First-principles data

Calculations on La4YZr3Bi2Sb2 (space group #5) with PET-OMat-S (machine-learned potential) yield a shear modulus (Hill average) of 28.75 GPa, a Young's modulus (Hill average) of 74.85 GPa, a Poisson's ratio (Hill average) of 0.302, a longitudinal speed of sound in a polycrystal of 3.701 km/s, a transverse speed of sound in a polycrystal of 1.972 km/s and an elastic Debye temperature of 212.1 K. Calculations on Zr3Au2In (space group P4/mmm) (+2% uniaxial strain along [001]) with MS2 yield a volume of 20.0 Å³ per atom. Calculations on Co2AgCu2 (space group I4mm) with PET-OMat-S (machine-learned potential) yield an elastic constant C44 of 73.04 GPa, a Poisson's ratio (Hill average) of 0.334, a longitudinal speed of sound in a polycrystal of 4.714 km/s, a transverse speed of sound in a polycrystal of 2.355 km/s and an elastic Debye temperature of 337.5 K. Calculations on Ru3Ga2B2 (space group Cmmm) (+1.2% uniaxial strain along [001]) with r2SCAN meta-GGA yield a volume of 11.4 Å³ per atom. Calculations on famatinite Cu3SbS4 (+0.8% uniaxial strain along [110]) with r2SCAN meta-GGA yield a lattice constant a of 5.392 Å, a lattice constant c of 10.69 Å, a density of 4.711 g/cm³, a mean distance to the nearest neighbour of 2.309 Å, a shortest distance from S to its first shell of neighbours of 2.289 Å and a longest distance from S to its first shell of neighbours of 2.443 Å. Experimentally, unstrained Cu3SbS4 (famatinite, I-42m) has a = 5.384, c = 10.77 Å (299 K, X-ray diffraction) and a density of 4.687 g/cm³ (299 K, X-ray density). With SCAN+rVV10, we obtain for MgAu8 intermetallic (space group #139) a density of states within about 0.2 eV of the Fermi level of 0.324 states/eV per atom. Calculations on PbGa2Se2Te2 (space group #66) with r2SCAN meta-GGA yield a hole mass (harmonic mean over directions) of 0.497 m_e. Calculations on Ni3Rh3Al2 (space group Pmmm) with r2SCAN meta-GGA yield an energy of formation of -0.50 eV per atom. Calculations on Rh4NiAl5 (space group P4/mmm) with MS1 (remark: doubtful: it includes the strain energy of another functional's geometry) yield an energy of formation of -1.11 eV per atom. Calculations on SrAu2Ga2 (space group P4/nmm) with HISS+SOC yield a calculated band gap of 0.00 eV. Calculations on BaCa2ZnSi2O8 (space group #164) with rigid-ion Morse (force field) yield an elastic constant C44 of 43.85 GPa, a Poisson's ratio (Hill average) of 0.287, a longitudinal speed of sound in a polycrystal of 6.298 km/s, a transverse speed of sound in a polycrystal of 3.444 km/s and an elastic Debye temperature of 492.0 K. Calculations on MgZnCo4S8 (space group F-43m) (-1% biaxial strain in the (111) plane) with Hartree-Fock yield a calculated smallest direct gap of 10.16 eV. With HSE06 hybrid DFT, we obtain for ordered KBr0.5I0.5 (space group #123) a volume of 41.7 Å³ per atom. With SevenNet-l3i5 (machine-learned potential), we obtain for ordered CaTe0.8Se0.2 (space group #12) a bulk modulus of 36 GPa. Calculations on PbCd2SeTe2 (space group #156) with PET-OMAD-S (machine-learned potential) yield a volume of 35.4 Å³ per atom. Calculations on Pb2Sn4MgCdTe8 (space group #69) with GGA-PBEsol yield a volume of 30.5 Å³ per atom.